{"compound": "GeO2", "space_group": "C2/c", "method": "GGA-PBEsol", "enthalpy of formation [eV atom⁻¹]": -1.66, "lab value": "GeO2 (quartz type, P3121): formation enthalpy -131.7 kcal/mol"}